{"formula": "tetragonal PbTiO3", "sg": "P4mm", "xc": "DFT (LDA)", "calculated E_gap [eV]": 1.6}
{"formula": "CuGaBSe4", "sg": "I-4", "xc": "PBEsol+D3", "calculated E_gap [eV]": 0.0}
{"formula": "orthorhombic Sn3GeO8", "sg": "Immm", "case": "+1.5% uniaxial strain along [010], other dimensions held", "xc": "PBE+D3(BJ)", "calculated E_gap [eV]": 0.5}
{"formula": "GeSb2Se2Te2", "case": "isolated sheet", "xc": "HSE06@PBE", "remark": "doubtful: the step to a band edge, which was taken from another method's bands, may not hold here", "calculated E_gap [eV]": 0.9}
{"formula": "trigonal In4TeSe2S", "sg": "P3m1", "xc": "DFT-HSE06", "calculated E_gap [eV]": 1.0}
{"formula": "orthorhombic BAl3As4", "sg": "Amm2", "case": "Amm2 order", "xc": "HSE06@PBE", "calculated E_gap [eV]": 1.2}
{"formula": "rhombohedral Pb6ZnSe7", "sg": "R-3m", "xc": "DFT-r2SCAN", "calculated E_gap [eV]": 0.3}
{"formula": "Pt3PdGe2Si2", "sg": "Pm", "case": "+1.6% uniaxial strain along [100], other dimensions held", "xc": "DFT-r2SCAN", "calculated E_gap [eV]": 0.0}
{"formula": "rhombohedral indium(III) fluoride", "sg": "R-3c", "experiment": "band gap 8.2 eV", "xc": "GW (G0W0 from PBE)", "calculated E_gap [eV]": 7.2}
{"formula": "monoclinic HfWO5", "sg": "Pm", "case": "+3.6% shear strain between [010] and [001]", "xc": "AM05", "calculated E_gap [eV]": 1.6}
{"formula": "tetragonal Pb2ZrHfO6", "sg": "P4/mmm", "xc": "DFT-PBEsol", "calculated E_gap [eV]": 2.2}
{"formula": "orthorhombic LuYZrTa", "sg": "Pmm2", "xc": "PW91", "calculated E_gap [eV]": 0.0}